Simulation summary

Calculations on HfRhPtGa (space group I-4m2, #119) with r2SCAN meta-GGA yield an abs. cross section per particle volume (small sphere in water, 400–700 nm) of 10 μm²/μm³ and an abs. cross section per particle volume (small sphere in water, 700–1350 nm) of 3.6 μm²/μm³.